With harmonic transition-state theory on rev-vdW-DF2, we obtain for the reaction Si2H6* → 2 SiH3* on Ru/Si-terminated CsCl-type RuSi(110) precovered with 2.1 tmm per nm² (0.97 nm² cell, tmm: trimethylenemethane) (remark: this method missed its lab check on clean surfaces' barriers) a log10 of the backward rate constant in s⁻¹ (300 °C, per site at unit coverages) of 1.6 and a log10 of the reaction probability per collision from the gas (300 °C, if the layer doesn't block it) of 0.0.
Calculations on *SiCl3CH3 → *SiCl2CH3 + *Cl on the Si/Ti-terminated Ti5Si3(0001) facet with harmonic transition-state theory on r2SCAN+rVV10//rev-vdW-DF2 (remark: the same calculation in rev-vdW-DF2 missed its lab check on barriers; run without spin, with rev-vdW-DF2's change with spin added; the program warned about an electronic state; no saddle was found on the path) yield a log10 of the backward rate constant in s⁻¹ (300 °C, per site at unit coverages) of -17.0 and a log10 of the reaction probability per collision from the gas (300 °C) of 0.0.
Calculations on the reaction Al(C2H5)(Cp)* → Al(C2H5)* + (Cp)* on Al/Ru-terminated RuAl(110) with harmonic transition-state theory on r2SCAN+rVV10//rev-vdW-DF2 (remark: the same calculation in rev-vdW-DF2 missed its lab check on barriers; the slab's lower magnetic state isn't used) yield a log10 of the backward rate constant in s⁻¹ (300 °C, per site at unit coverages) of 7.4.
Calculations on adsorbed SiH3CH3 splitting into adsorbed CH3 and adsorbed SiH3 on the Si-terminated (10-12) facet of NbSi2, precovered with 7.8 CH3O nm⁻² (1.53 nm² cell) with harmonic transition-state theory on rev-vdW-DF2 (remark: this method missed its lab check on clean surfaces' barriers; the surface itself rearranges; the layer rearranges into a higher form than its reference, and a lower one may exist; only an estimate, as no saddle converged) yield a log10 of the backward rate constant in s⁻¹ (300 °C, per site at unit coverages) of 0.0 and a log10 of the reaction probability per collision from the gas (300 °C, if the layer doesn't block it) of -23.3.
Calculations on the reaction Ti(HN(CH3)2)CpN* → TiCpN* + HN(CH3)2* on N/Ti-terminated TiN(100) with harmonic transition-state theory on r2SCAN+rVV10//rev-vdW-DF2 (remark: the same calculation in rev-vdW-DF2 missed its lab check on barriers; a lower minimum than the products' lies just after the saddle) yield a log10 of the backward rate constant in s⁻¹ (300 °C, per site at unit coverages) of 2.0.
With harmonic transition-state theory on RPBE//rev-vdW-DF2, we obtain for the reaction SiH2Cl2* → SiHCl2* + H* on Si-terminated Mo3Si(110) precovered with 7.4 Br per nm² (1.35 nm² cell) (remark: an adsorbed state may be short-lived; the saddle has no imaginary mode on a rigid slab; the layer rearranges into a higher form than its reference, and a lower one may exist) a log10 of the backward rate constant in s⁻¹ (300 °C, per site at unit coverages) of 10.9.
Calculations on Br–Si bond cleavage in adsorbed SiBr on Mo(111), leaving Br* and Si* with harmonic transition-state theory on r2SCAN+rVV10//rev-vdW-DF2 (remark: the same calculation in rev-vdW-DF2 missed its lab check on barriers; no saddle, as the path falls straight to the products; a reactant or product has no intact minimum) yield a log10 of the backward rate constant in s⁻¹ (300 °C, per site at unit coverages) of -2.2.
Calculations on the reaction SiH3Cl* → SiH3* + Cl* on Ni/Si-terminated NiSi(111) precovered with 1.9 (EtCp) per nm² (1.54 nm² cell) with harmonic transition-state theory on RPBE//rev-vdW-DF2 yield a log10 of the backward rate constant in s⁻¹ (300 °C, per site at unit coverages) of -2.4 and a log10 of the reaction probability per collision from the gas (300 °C, if the layer doesn't block it) of -8.3.
Calculations on the reaction Rh(EtCp)(chd)* → Rh(cyclo[C(CHCH3)CHCHCHCH])(chd)* + H* on Rh(100) (chd: 1,3-cyclohexadiene) with harmonic transition-state theory on r2SCAN+rVV10//rev-vdW-DF2 (remark: the same calculation in rev-vdW-DF2 missed its lab check on barriers; a bond is so stretched that an adsorbate may be little more than its pieces; an adsorbate's ring lies on the surface, and has nearly left its metal) yield a log10 of the backward rate constant in s⁻¹ (300 °C, per site at unit coverages) of -20.0.
With harmonic transition-state theory on r2SCAN+rVV10//rev-vdW-DF2, we obtain for the reaction Zr(MeCp)2* → Zr(cyclo[C(CH3)CHCCHCH])(MeCp)* + H* on Al-terminated D023-ZrAl3(110) (remark: the same calculation in rev-vdW-DF2 missed its lab check on barriers; an adsorbate's ring lies on the surface, and has nearly left its metal; the barrier may be too low, as DFT didn't follow the whole path) a log10 of the backward rate constant in s⁻¹ (300 °C, per site at unit coverages) of 3.1.
Calculations on cyclo[C(CH3)(SiCl)CHCHCHCH](ad) → CH3C5H4(ad) + SiCl(ad) on PtSi(011) (Si-terminated, axes b < a < c) with harmonic transition-state theory on r2SCAN+rVV10//rev-vdW-DF2 (remark: the same calculation in rev-vdW-DF2 missed its lab check on barriers) yield a log10 of the backward rate constant in s⁻¹ (300 °C, per site at unit coverages) of 7.3.
With harmonic transition-state theory on r2SCAN+rVV10//rev-vdW-DF2, we obtain for the reaction Al(CH3CH(CH2)CH3)2(Me-amd)* → Al(CH3CH(CH2)CH3)2* + Me-amd* on Al/Cu-terminated η2-CuAl(001) (axes b < c < a) (Me-amd: N,N'-dimethylacetamidinate) (remark: the same calculation in rev-vdW-DF2 missed its lab check on barriers; no saddle, as the path falls straight to the products) a log10 of the backward rate constant in s⁻¹ (300 °C, per site at unit coverages) of 7.9 and a log10 of the reaction probability per collision from the gas (300 °C) of 0.0.
Calculations on the decomposition of Al(CH3)2Cl* to Al(CH3)2* + Cl* over aluminum-terminated Al3Ta(110) with preadsorbed carbon (8.6 atoms/nm²) (1.4 nm² cell) with harmonic transition-state theory on r2SCAN+rVV10//rev-vdW-DF2 (remark: the same calculation in rev-vdW-DF2 missed its lab check on clean surfaces' barriers; the surface itself rearranges; the layer rearranges into a higher form than its reference, and a lower one may exist; the layer rearranges into a lower form than its reference; the layer has a lower arrangement that the search missed; may include a further rebuilding of the surface; further bonds break past the saddle) yield a log10 of the backward rate constant in s⁻¹ (300 °C, per site at unit coverages) of 3.3.
With harmonic transition-state theory on rev-vdW-DF2, we obtain for the reaction Hf(CH3O)(MeCp)2(CH3)* → Hf(cyclo[C(CH2)CHCHCHCH])(CH3O)(MeCp)(CH3)* + H* on Hf/N-terminated HfN(100) (remark: this method missed its lab check on barriers; an adsorbate's ring lies on the surface, and has nearly left its metal) a log10 of the backward rate constant in s⁻¹ (300 °C, per site at unit coverages) of -6.0.
Calculations on SiH3Cl* dissociation into SiH2Cl* and H* on the Si-terminated (112) surface of tetragonal MoSi2 with 16.9 preadsorbed F atoms per nm² (1.24 nm² cell) with harmonic transition-state theory on RPBE//rev-vdW-DF2 (remark: the surface itself rearranges; the layer rearranges into a higher form than its reference, and a lower one may exist; the layer has a lower arrangement that the search missed; may include a further rebuilding of the surface) yield a log10 of the backward rate constant in s⁻¹ (300 °C, per site at unit coverages) of 2.3.
Calculations on the reaction SiH2Cl2* → SiH2Cl* + Cl* on Si-terminated MnP-type RhSi(011) (axes b < a < c) precovered with 4.4 CH2CHCH2 per nm² (1.58 nm² cell) with harmonic transition-state theory on RPBE//rev-vdW-DF2 (remark: the layer rearranges into a higher form than its reference, and a lower one may exist; the barrier may be too high, as the path starts above the reactants' lowest state) yield a log10 of the backward rate constant in s⁻¹ (300 °C, per site at unit coverages) of -9.9.
Calculations on the reaction Ti(CH3CH(CH2)CH3)CpCl2* → TiCpCl2* + CH3CH(CH2)CH3* on Al-terminated γ-TiAl(110) with harmonic transition-state theory on r2SCAN+rVV10//rev-vdW-DF2 (remark: the same calculation in rev-vdW-DF2 missed its lab check on barriers; the energy of spin polarization is rev-vdW-DF2's; a lower path, on which other bonds change too, may exist; the slab's lower magnetic state isn't used) yield a log10 of the backward rate constant in s⁻¹ (300 °C, per site at unit coverages) of -0.5.
Calculations on Si3H8* → SiH3SiH2* + SiH3* on the (100) face of CoSi, Co/Si-terminated, with 8.5 Cl nm⁻² preadsorbed (1.17 nm² cell) with harmonic transition-state theory on r2SCAN+rVV10//rev-vdW-DF2 (remark: the same calculation in rev-vdW-DF2 missed its lab check on clean surfaces' barriers; the surface itself rearranges; the layer rearranges into a higher form than its reference, and a lower one may exist; the energy of spin polarization is rev-vdW-DF2's; no saddle, and the path may rise further; the slab's lower magnetic state isn't used) yield a log10 of the backward rate constant in s⁻¹ (300 °C, per site at unit coverages) of -3.3.
Calculations on Si3H8* → SiH3SiH2SiH2* + H* on the Si-terminated CoSi2(111) surface with 0.7 iPr-DAD/nm² preadsorbed (1.49 nm² cell, iPr-dad: 1,4-diisopropyl-1,4-diazabutadiene) with harmonic transition-state theory on optB88-vdW//rev-vdW-DF2 (remark: the same calculation in rev-vdW-DF2 missed its lab check on clean surfaces' barriers; an adsorbed state may be short-lived) yield a log10 of the backward rate constant in s⁻¹ (300 °C, per site at unit coverages) of 1.6.
With harmonic transition-state theory on optB88-vdW//rev-vdW-DF2, we obtain for the dissociation of SiH3Cl* into SiH3* and Cl* on the Si-terminated C54 TiSi2(111) surface precovered with 5.9 I atoms/nm² (1.36 nm² cell) (remark: the same calculation in rev-vdW-DF2 missed its lab check on clean surfaces' barriers; the surface itself rearranges; the layer has a lower arrangement that the search missed; the path may rise further; only an estimate, as no saddle converged) a log10 of the backward rate constant in s⁻¹ (300 °C, per site at unit coverages) of 6.4.
With harmonic transition-state theory on RPBE//rev-vdW-DF2, we obtain for the transfer of hfac from adsorbed Ir(hfac)(CO) to the Ir(100) surface to leave adsorbed Ir(CO) (hfac: hexafluoroacetylacetonate) (remark: the barrier may be too low, as DFT didn't follow the whole path) a log10 of the backward rate constant in s⁻¹ (300 °C, per site at unit coverages) of 4.1.
With harmonic transition-state theory on RPBE//rev-vdW-DF2, we obtain for the reaction Al(CH3)3* → Al(CH3)2* + CH3* on Al/Ni-terminated NiAl(110) precovered with 22.4 Ni per nm² (0.94 nm² cell) (remark: an adsorbed state may be short-lived; the surface itself rearranges; the program warned about an electronic state; the layer rearranges into a lower form than its reference) a log10 of the backward rate constant in s⁻¹ (300 °C, per site at unit coverages) of 5.0.
With harmonic transition-state theory on RPBE//rev-vdW-DF2, we obtain for the dissociation of adsorbed N2O into adsorbed NO and N on CO-precovered Ru(0001) (9.8 CO per nm²) (1.02 nm² cell) (remark: the barrier may be too high, as the path starts above the reactants' lowest state) a log10 of the backward rate constant in s⁻¹ (300 °C, per site at unit coverages) of -2.6 and a log10 of the reaction probability per collision from the gas (300 °C, if the layer doesn't block it) of -10.0.
Calculations on the formation of SiH2* and I* from adsorbed SiH2I on (010)-oriented ScSi with Sc/Si surface termination (Miller indices for c < a < b) with harmonic transition-state theory on r2SCAN+rVV10//rev-vdW-DF2 (remark: the same calculation in rev-vdW-DF2 missed its lab check on barriers) yield a log10 of the backward rate constant in s⁻¹ (300 °C, per site at unit coverages) of 4.3.